Simulation summary

When Sn3Pb3S2Se4 (C2) is calculated with LDA (remark: doubtful: it includes the strain energy of another functional's geometry), the ΔH_mix relative to Pb3SSe2 (Immm) and Sn3SSe2 (Immm) is -0.671 meV atom⁻¹. When monoclinic SnPb5S2Se4 (C2/m, no. 12) is calculated with PBEsol (remark: doubtful: the cell and its end members may not have kept one structure), the ΔH_mix relative to Pb3SSe2 (Immm) and Sn3SSe2 (Immm) is 4.419 meV atom⁻¹.